## overlayer of Al₂O₃ on (001)-oriented GaAs terminated by gallium atoms, added Cl atom (bonded to 1 Ga at 2.22 Å; 0.5 Å into the amorphous Al2O3 from the interface) at a Ga dangling bond (backed by two As and one O) with added Cl (charge 0; 0.2 Å into the GaAs from the interface) in a stack
PBEsol ΔSCF on HSE06 geometries results
remark: atoms' shifts narrowly missed their lab check; one small model of the interface
chlorine 2p3/2 core-electron binding energy (ref. GaAs VBM, single-line experimental calibration): 198.47 eV

## Nb₇B₄C₄ (Immm), r²SCAN geometry, a < b < c setting
r2SCAN + SOC results
average Fermi velocity: 5.84 ×10⁵ m/s

## interstitial Rh in amorphous Ge₂As₃Se₅, q = +3, average of the lowest-energy sites of the cells
DFT-r2SCAN results
remark: a learned potential made the glass; the guest binds to a flaw of the glass in some cells
Bader effective charge of Rh, positive for electron loss: 0.10 e
total spin moment of the cell: 0.0 μB

## the aqueous oxidation of the Si-Si bond of SiH(SiH3)F-SiH3 (a cluster model of silicon) by H2O2 with F⁻, 3 further explicit waters, etchant at 1 mol/L, its parts already together, multistep oxidation
ωB97M-V/SMD//B3LYP-D4 results
remark: this method missed its lab check; no saddle was found, so a constrained structure stands in for it
relative Gibbs energy of TS1 (Si-O bond forming and H transfer, 25 °C, separated reactants taken as zero): 37.5 kJ mol⁻¹

## reaction Zr(MeCp)2* → Zr(cyclo[C(CH2)CHCHCHCH])(MeCp)* + H* on Al-terminated D023-ZrAl3(110)
r2SCAN+rVV10//rev-vdW-DF2 results
remark: the same calculation in rev-vdW-DF2 missed its lab check
activation energy from the adsorbed reactant: 1.38 eV

## fluorinated α-Al₂O₃ (0001) surface with an F coverage of 10.2 nm⁻², ligand transfer F* + Ga(NMe2)3 → NMe2* + GaF(NMe2)2, which hands NMe2 to a top Al atom (originally bonded to 2 O and 2 F), surface area of 1.37 nm² per cell
ωB97M-V//r2SCAN+rVV10 results
remark: not checked against measurements; the starting site has a lower form
E_ads before reaction (negative = bound): -2.43 eV
energy change of reaction, separated reactants to products after desorption: 0.03 eV
reaction energy to the adsorbed products, referenced to the separated reactants, excluding desorption: -1.89 eV
ΔE_des of the gaseous product: 1.92 eV

## a-In-Zn-O (cation ratio In:Zn = 5:1), In atom (bonded to 5 O; 2.87 Å from the defect) at interstitial H (charge +1; as a hydroxyl; nearest metals In at 2.6 Å, In at 2.8 Å, In at 2.9 Å, In at 2.9 Å and In at 3.1 Å)
DFT-r2SCAN results
remark: not checked against measurements; a learned potential made the glass; without the cell's charged background, about 0.2 eV higher per unit of positive charge; with the core hole its sign may differ
initial-state In 1s core-level shift (CLS) from the mean In binding energy in the defect-free film: 0.55 eV
In 1s binding energy shift in the initial-state approximation, relative to the same atom without the defect: 0.41 eV

## amorphous ZrF4, reaction Zr* + 4 F* + NH3(g) → Zr vacancy + ZrF4(NH3)(g) at a top Zr atom (originally bonded to 6 F), 1.39 nm² cell
RPBE//r2SCAN+rVV10 results
remark: not checked against measurements; one site of one small amorphous model
overall ΔE per removed atom: 0.65 eV

## Al₃Ni (Pnma), Fe3C-type structure (c < a < b), (110)[001] shear, other stress components relaxed
DFT-r2SCAN results
remark: past the peak, where the crystal may have given way
strain normal to the shear plane at 13.6% shear strain: -2.0 %

## ordered Ga₀.₇₅Al₀.₂₅P (P4̄3m), substitutional indium on the aluminum site (In_Al), ordered alloy, chemical potentials referenced to the elemental phases
DFT-HSE06 results
remark: not checked against measurements
formation energy ΔE_f with the Fermi level at the center of the bandgap: 1.01 eV
thermodynamically stable charge state at E_F = E_VBM + E_g/2: 0.00 e
formation energy at the VBM for charge state 0: 1.01 eV

## a Si vacancy near the interface of SiO2 on the polar faces of 4H-SiC (model 4), 1.3 Å into the 4H-SiC from interface 2, the C face, (000-1), of 4H-SiC against SiO2, at a site bonded to 4 C, Fermi level at the VBM of 4H-SiC, against Si
HISS results
remark: one site in one model; not checked against measurements
defect formation energy E_f for q = -3: 15.45 eV
defect formation energy E_f for q = -4: 20.45 eV

## InP (F-43m), ordered alloy with Bi on 1 of 8 P sites, neutral In8P7Bi cell of symmetry F-43m, in shear on (111) along [11-2], other stresses relaxed
DFT-r2SCAN results
change in volume when sheared to 21% strain: -1.5 %
change in volume when sheared to 22.8% strain: -1.8 %
change in volume when sheared to 24.5% strain: -2.2 %
change in volume when sheared to 26.2% strain: -2.6 %
change in volume when sheared to 28% strain: -3.2 %
change in volume when sheared to 31.5% strain: -4.4 %

## antipolar orthorhombic (Pbca) HfO2 with Tm on 6.25% of the cation sites and compensating vacancies on 1.56% of the O sites, stress-free, one quasi-random Hf30Tm2O63 cell
r2SCAN+rVV10 results
cell volume normalised by the number of cation sites: 33.25 Å³

## the reaction Ru(cymene)(tmm)* → Ru(cyclo[C(C(CH3)2)CHCHC(CH3)CHCH])(tmm)* + H* on Ru(0001) precovered with 10.1 H per nm², 1.59 nm² cell, cymene: p-cymene, tmm: trimethylenemethane
rev-vdW-DF2 results
remark: the search may have missed a lower arrangement of the layer
C-H bond length in the transition state (breaking bond): 1.45 angstrom
TS imaginary mode frequency with a frozen slab (absolute value): 789 cm-1
transition-state net Bader charge of the adsorbate: -0.12 e
ΔE_ZPE‡ for the forward reaction: -0.13 eV

## (100)-oriented Si₀.₅Ge₀.₅ with a 2×1 surface whose dimer atoms each carry one Cl, etch step (*Ge)GeCl3 + HCl(g) → *GeH + GeCl4(g) (HCl breaking the last Ge-Ge back bond; once the site has reacted with 2 Cl2), at the Ge initially coordinated to three Cl (2.17, 2.17, 2.18 Å) and one Ge (2.57 Å), cleavage of its 2.57 Å bond, 1.22 nm² surface cell
r2SCAN+rVV10 results
remark: this method missed its lab check on barriers; includes the strain of a crowded layer; may include the relief of strain in an etched pit; one random arrangement of the alloy
reverse barrier from the adsorbed products: 2.27 eV

## ordered Hf₀.₅Zr₀.₅O₂ (Pc), complex formed by substitutional gallium on the hafnium site and hydrogen at an interstitial site (Ga_Hf–Hᵢ), polar orthorhombic phase, Hf and Zr in alternate (001) planes, charge +1, spin 1/2, about C1 symmetry, nucleus: O with 1 Hf at 2.02 Å, 1 Zr at 2.14 Å and 1 O at 2.27 Å, with the most spin
DD-PBE0 on HSE06 geometries results
remark: a lower, rearranged state exists
¹⁷O isotropic hyperfine coupling constant: -40.1 MHz
A_dip(¹⁷O) (A∥ = A_iso + 2A_dip): -89.8 MHz
¹⁷O quadrupolar coupling constant C_Q: -9.61 MHz
∫(ρ↑ − ρ↓) dV over the atom's Voronoi cell: 0.567 electrons